DFT results

TiP in P-6m2; DFT-HSE06; net moment: 0.4 μB/atom
FeCo4Ge3 in P4/mmm; DFT-PBEsol; net moment: 0.8 μB/atom
KRuO3 in P21/m; DFT-r2SCAN; net moment: 0.2 μB/atom
ZrMoS3Te in P3m1; r²SCAN+SOC; net moment: 0.0 μB/atom